First-principles data

With DFT (PBEsol), we obtain for Mo at the (10-12)[1-210] symmetric tilt grain boundary in hcp Ru (one solute atom per 0.69 nm²) (remark: only its sign in r2SCAN was checked against measurements) a Rice-Wang change in the work of separation per solute atom (negative if embrittling) (solute left where the cleavage finds it) of 0.11 eV.
Calculations on an In atom (neighbours O at 2.04, 2.09, 2.13, 2.19 and 2.37 Å; nearest metal In at 3.24 Å; 2.88 Å from the defect) at interstitial H (charge +1; as a hydroxyl; nearest metals In at 2.5 Å, In at 2.7 Å, In at 2.7 Å, In at 2.9 Å and In at 3.2 Å) in a-InGaO (In:Ga = 3:1) with LAK on r2SCAN geometries (remark: such values missed their lab check, which had only other elements; a learned potential made the glass) yield a quadrupole coupling C_Q of ¹¹⁵In of -103 MHz and a field-gradient asymmetry η of 0.71.
With scalar-relativistic r2SCAN, we obtain for a neutral Li atom interacting with a neutral Co atom in vacuum (μ < 0 if Co is δ−, lowest-energy electronic solution found) a dipole moment (1.3 Å apart) of -2.24 D, a dipole moment (1.4 Å apart) of -2.51 D, a dipole moment (1.5 Å apart) of -2.81 D, a dipole moment (1.6 Å apart) of -3.01 D, a dipole moment (1.8 Å apart) of -3.26 D and a dipole moment (2 Å apart) of -3.53 D.
Calculations on gaseous cyclopentanone with ωB97M-V//ωB97X-D3(BJ) yield a O 2p share of the orbital emptied by vertical ionization of 63 %, a C 2p share of the orbital emptied by vertical ionization of 30 % and a root-mean-square radius of the orbital emptied by vertical ionization of 1.6 Å.
Calculations on Cu_Ge in Ge (most favourable atomic arrangement for each defect charge) with HSE06 hybrid DFT (remark: the spin is unsure) yield a relaxation volume (charge 0) of -2.5 Å³, a slope of the formation energy with tensile biaxial strain in the (001) plane (charge 0) of 15 meV/% and a slope of the formation energy with tensile strain under uniaxial stress along [110] (charge 0) of 7 meV/%.
With r2SCAN ΔSCF on HSE06 geometries, we obtain for the mean line of the regular O atoms inside the amorphous SiO2 on the channel's upper face in a stack of Si(001)/SiO2/ZrO2 stack (remark: one small model of the interface) a core-level O 1s binding energy (from the valence band maximum of Si, calibrated to one measured line) of 532.26 eV.
Calculations on hexafluoroacetylacetone (enol) adsorbed on hydroxylated monoclinic HfO2(-111), with 2.3 terminal OH and 2.3 bridging OH per nm² (coverage 0.76 per nm², reacted: split into C5HO2F6 (on Hf) and H (on O), 1 O-H bond opened) with ωB97M-V//r2SCAN+rVV10 (remark: not checked against measurements; other products may be lower) yield a reactive adsorption energy from the gas (negative if exothermic) of -2.27 eV.
Calculations on magnesium- and zirconium-codoped wurtzite GaN, with 16.7% and 16.7% of cation sites occupied, respectively ((0001) film, 0% biaxial strain, one Ga32Mg8Zr8N48 SQS, single-domain) with r2SCAN meta-GGA (remark: not checked against measurements) yield a piezoelectric constant e33 of 1.71 C/m², a piezoelectric constant e31 of -0.49 C/m², a piezoelectric constant e15 of -0.26 C/m² and a piezoelectric constant e31,f of a clamped film of -1.24 C/m².
With r2SCAN meta-GGA, we obtain for a Ga atom (bonded to 5 O; 3.59 Å from the defect) at interstitial H (charge +1; as a hydroxyl; nearest metals Ga at 2.5 Å, Zn at 2.6 Å, Ga at 2.8 Å, Ga at 3.4 Å and Zn at 3.5 Å) in a-GaZnO (Ga:Zn = 5:1) (remark: such values missed their lab check; a learned potential made the glass; includes a lasting rearrangement of the glass; the sign means little, as η is near 1) a quadrupole coupling C_Q of ⁷¹Ga of 19.3 MHz and a field-gradient asymmetry η of 0.95.
With r2SCAN+rVV10, we obtain for the reaction SiH3CH3(g) → SiH3* + CH3* (dissociative adsorption) at two neighbouring rebonded atoms at a step's foot (bare Si and bare Si) on stepped Si(001)-(2×1) with rebonded SB steps, H-terminated except at the reaction site (4.73 nm² simulation cell) a zero-point correction to the activation barrier (from the adsorbed state) of -0.03 eV, a zero-point correction to the transition-state energy (relative to the separated reactants) of -0.02 eV, a zero-point correction to the adsorption energy before reaction of 0.01 eV and a zero-point correction to the reaction energy (from the separated reactants to the product) of 0.03 eV.
Calculations on Rh2Si [Pnma, #62] (0.2 atomic percent excess rhodium) with r2SCAN + transition-state theory with r2SCAN vibrations (remark: this method missed its lab check on diffusion in compounds; a lower path may exist) yield a Arrhenius activation energy at 300 °C of the net-transport (not tracer) diffusivity of Si (along a) of 3.06 eV, a log10 of the net-transport (not tracer) diffusivity of Si in cm²/s at 100 °C (along a) of -43.8, a log10 of the net-transport (not tracer) diffusivity of Si in cm²/s at 300 °C (along a) of -29.5, a log10 of the net-transport (not tracer) diffusivity of Si in cm²/s at 400 °C (along a) of -25.5, a prefactor of the net-transport (not tracer) diffusivity of Si (along a) of 0.003 cm²/s and an activation volume of the net-transport (not tracer) diffusivity of Si (along a) of 0.92 atomic volumes.
Calculations on the reaction Ta(N(CH3)2)4(NH3)* → Ta(N(CH3)2)4* + NH3* on N-terminated ε-TaN(10-11) with harmonic transition-state theory on rev-vdW-DF2 (remark: this method missed its lab check on barriers) yield a log10 of the forward rate constant in s⁻¹ (200 °C) of 8.7, a log10 of the forward rate constant in s⁻¹ (300 °C) of 9.6, a log10 of the forward rate constant in s⁻¹ (400 °C) of 10.1 and a log10 of the backward rate constant in s⁻¹ (300 °C, per site at unit coverages) of -5.4.
Calculations on a wurtzite GaN(0001) thin film sandwiched between WSi2(110) electrodes under short-circuit conditions (8 cation planes thick, tetragonal WSi2 strained to fit the film, abrupt single-domain model, planes counted from the interface that the polarization points away from) with r2SCAN+rVV10 (remark: not checked against measurements; the electrode is strained by up to 6.1%; an electrode reconstructed) yield a density of states at the Fermi level in cation plane 1 of 0.017 per eV per cation, a density of states at the Fermi level in cation plane 2 of 0.0014 per eV per cation, a density of states at the Fermi level in cation plane 3 of 0.00024 per eV per cation, a density of states at the Fermi level in cation plane 4 of 0.00011 per eV per cation, a density of states at the Fermi level in cation plane 5 of 0.00041 per eV per cation and a density of states at the Fermi level in cation plane 6 of 0.0024 per eV per cation.
With HSE06 on r2SCAN geometries, we obtain for an H atom (of a hydroxyl; nearest O at 1.026 and 1.47 Å; its O has Ga at 1.96 Å (which has 5 O), In at 2.40 Å (6 O), In at 2.53 Å (4 O), In at 2.57 Å (6 O)) at interstitial H (charge -1; as a hydroxyl; nearest metals In at 2.3 Å, Ga at 2.5 Å, In at 2.5 Å, Ga at 2.8 Å and Zn at 3.0 Å) in amorphous InGaZnO4 (cooled at 3 K/ps) (remark: such values missed their lab check, which had only other elements; a learned potential made the glass; metals trap two of the electrons, and in HSE06 such forms are almost never as stable as charge +1) a quadrupole coupling C_Q of ²H of 0.136 MHz and a field-gradient asymmetry η of 0.11.
With B3LYP-D4/C-PCM, we obtain for the aqueous cleavage of the Si-O bond of SiH(OH)2-OSiH3 (a cluster model of hydrogen silsesquioxane) by OH⁻ (3 further explicit waters, etchant at 1 mol/L, associative path) (remark: this method missed its lab check) a Gibbs energy rise at 25 °C (between the two points that set ωB97M-V's barrier) of 59.7 kJ/mol.
With rev-vdW-DF2 on r2SCAN+rVV10 geometries, we obtain for one H2 molecule in amorphous SiO2 of ordinary density, built by bond switching (at one cell's lowest site, centred 2.83 Å from the nearest atom of the undisturbed glass, closest contact H to O 2.53 Å) (remark: not checked against measurements; the glass is a bond-switching model) a solution energy (from the free gas, negative if bound) of -0.11 eV.
With binary-encounter-Bethe (BEB) theory on Hartree-Fock orbitals with an ωB97M-V threshold, we obtain for gaseous SH(NEt2) (name: (diethylamido)hydridosulfur) (remark: not checked against measurements) a total electron-impact ionization cross section at 70 eV of 16.6 Å², a total electron-impact ionization cross section at 100 eV of 16.1 Å², a total electron-impact ionization cross section at 200 eV of 12.7 Å², a total electron-impact ionization cross section at 500 eV of 7.39 Å² and a total electron-impact ionization cross section at 1000 eV of 4.46 Å².
Calculations on interstitial La in amorphous Ga2O3 (charge state q = +3, electron chemical potential at midgap, average over the cells' most stable sites) with HSE06 on r2SCAN geometries (remark: not checked against measurements; a learned potential made the glass) yield a solution energy (against a free La atom) of -11.77 eV.
With rev-vdW-DF2, we obtain for the band of the Si-Si stretch of SiH2 bonded to two Si (mixed with the Si-Si stretch of SiH3 bonded to Si; motion of the slab's own bonds; one mode per cell) at the reacting site after the step Si2H6(g) → Si2H5* + H* (at the two atoms of one dimer (bare Si and bare Si)) on clean Si0.25Ge0.75(001)-2×1 (slab model with a cell area of 2.5 nm²) (remark: the product may have lower forms) a harmonic wavenumber of 453 cm-1.
Calculations on one N2 molecule in Si2N2O (amorphous) (solute at rest in its lowest-energy site in one amorphous cell, centred 2.48 Å from the nearest atom of the solute-free host, minimum solute–host separation r(N–O) = 2.48 Å) with r2SCAN+rVV10 (remark: a learned potential made the glass; for the intact gas, which may also react with the glass) yield a Bader charge of the molecule of -0.07 e, a bond length in the molecule of 1.111 Å, a largest displacement of an atom of the glass of 0.16 Å and a strain energy of the glass of 0.16 eV.
Calculations on the etch reaction LiF(s) + HI(g) → LiI(g) + HF(g) of solid LiF [Fm-3m] with HSE06-D3(BJ)//r2SCAN+rVV10 (remark: only r2SCAN+rVV10 has a lab check's verdict) yield an overall reaction energy per atom removed of 2.54 eV.
With rev-vdW-DF2 + harmonic transition-state theory, we obtain for inward diffusion of N at the Si-terminated IrSi(011) surface (axes b < a < c, 1.3 N atoms/nm², from its most stable site on the surface to that up to 2.15 Å deep) (remark: not checked against measurements; a whole plane shifted sideways, so it may depend on the slab's size) a log10 of the rate constant in s⁻¹ (200 °C) of -6.9, a log10 of the rate constant in s⁻¹ (300 °C) of -3.4 and a log10 of the rate constant in s⁻¹ (400 °C) of -0.9.
With HSE06 + one-dimensional multiphonon theory, we obtain for Pt on Hf's site in HfZrO4 [Pc] (net spin 1 μB at charge -5 and 0 μB at charge -6) (remark: it has rearranged away from the named sites; one charge is never the lowest (negative U); an unsure charge correction; the repulsion is overstated; such values missed their lab check badly, and real capture can be far faster) a direct multiphonon capture cross-section at 300 K (electron capture at charge -5) of 5e-23 cm², a direct multiphonon capture cross-section at 450 K (electron capture at charge -5) of 6.3e-22 cm², a direct multiphonon capture coefficient at 300 K (electron capture at charge -5) of 4.4e-16 cm³/s and an activation energy of the capture cross-section near 300 K (electron capture at charge -5) of 0.17 eV.
With RPBE ΔSCF on r2SCAN+rVV10 geometries, we obtain for a surface Mo atom (bonded to 2 O and 10 Mo, and to Ru of the adsorbate; 1.2 Å below the adsorbate-free surface's top heavy atom) beside reacted (benzene)(1,3-cyclohexadiene)ruthenium (split into C6H8Ru (on Mo and O) and C6H6 (with no bond to the surface)) on Mo(110) with one threefold-site O atom per two top-layer Mo atoms (2×1 periodicity) (0.89 nm⁻² coverage) (remark: its lab check passed, but had no case like this; other products may be lower) a core-level Mo 3d5/2 binding energy (from the Fermi level, calibrated to one measured line) of 228.19 eV and a core-level Mo 3d5/2 binding-energy shift (relative to the substrate's own line) of 0.29 eV.
With PBE0-D3(BJ) on r2SCAN+rVV10 geometries, we obtain for the reaction Si-C + HF → Si-F + H-C of one molecule with one Si-C bond in hydrogenated amorphous SiCN with 39 atomic percent hydrogen (simulated as Si36N22C28H54) (one representative site: d(Si–C) = 1.91 Å, attacked Si neighbors 1 N + 3 C, leaving C neighbors 4 Si, ∠Si–C–Si = 99°, 102°, 108° from this bond) (remark: the same calculation in r2SCAN+rVV10 missed its lab check on reaction energies; the glass is a bond-switching model) a reaction energy (from the free gas and the empty glass, negative if favourable) of -0.44 eV.
With ωB97M-V/SMD//B3LYP-D4, we obtain for the aqueous cleavage of the Si-H bond of Si(OH)-H on an edge of a ten-atom cage cut from silicon and capped with H, as on a (100) face (a cluster model of silicon) by HF (3 added explicit waters, c(etchant) = 1 mol/L, associative path instead of the lowest path located) (remark: this method missed its lab check) a Gibbs energy barrier at 25 °C (largest rise from the reactants or any minimum reached first) of 75.8 kJ/mol.
Calculations on Rh_Si in β-N4Si3 [P63/m, #176] with r2SCAN with HSE06 band edges (remark: such peaks were too low in GaN) yield an emission peak if radiative (electron capture at charge 0) of 2.70 eV.
With ωB97X-D3(BJ), we obtain for gaseous Fe(OH)⁻ (quintet, anion of: hydroxoiron) a zero-point energy of 0.306 eV.
Calculations on an O atom (bonded to 3 In and 1 Ga; 3.53 Å from the defect) at an O vacancy holding one H (charge +1; as H on metal; the missing O was bonded to 1 In and 2 Ga; nearest metals Ga at 1.7 Å, In at 2.2 Å, Ga at 2.8 Å, In at 3.4 Å and Ga at 3.6 Å) in a-InGaO (In:Ga = 1:1) with r2SCAN meta-GGA (remark: not checked against measurements; a learned potential made the glass; includes a lasting rearrangement of the glass; without the cell's charged background, about 0.2 eV higher per unit of positive charge; with the core hole its sign may differ) yield an initial-state O 1s binding-energy shift (relative to its element's mean in the defect-free film) of -0.02 eV and an initial-state O 1s binding-energy shift (relative to the same atom without the defect) of -0.21 eV.
Calculations on S-site B in free-standing 2H-WS2 single layer with r2SCAN+rVV10 (remark: a lower bound, as the guest's own compounds aren't counted; not checked against measurements) yield a formation energy when neutral (W-rich, with B from α-B) of 2.94 eV and a formation energy when neutral (S-rich, with B from α-B) of 4.22 eV.
With rev-vdW-DF2, we obtain for the (10-10) Pd2Si surface [P-62m, #189] (outer planes as cut: Pd/Si/Pd/Pd2Si at depths of 0.0/0.3/0.7/2.2 Å) (remark: not checked against measurements) a work function of 4.95 eV. In experiments on Pd2Si (P-62m), the work function is 5.1 eV (approximate mid-value of reported values).
With HSE06 on r2SCAN geometries, we obtain for a Ga atom (neighbours O at 1.90, 1.92, 1.95 and 2.02 Å; nearest metal Ga at 2.69 Å; 1.82 Å from the defect) with the most spin in its sphere at an O vacancy holding one H (charge 0; as H on metal; the missing O was bonded to 3 Ga; nearest metals Ga at 1.8 Å, Ga at 2.0 Å, Ga at 2.1 Å, Ga at 3.2 Å and Ga at 3.4 Å) in a-Ga2O3 (remark: a learned potential made the glass; this form is never the stable one in HSE06) a net s spin on the atom (in its PAW sphere) of 0.107 electrons, a net p spin on the atom (in its PAW sphere) of 0.098 electrons and a net d spin on the atom (in its PAW sphere) of 0.013 electrons.